Calculated properties

- C54 TiSi2 in Fddd, +2% biaxial strain in the (001) plane: PBE longest distance from Si to its first shell of neighbours 2.852 Å, strain normal to the (001) plane -0.471 %
- GeSi3C3Sn in Pm, -0.75% uniaxial strain along [001]: r2SCAN longest distance from Si to its first shell of neighbours 2.012 Å, mean transverse strain 0.128 %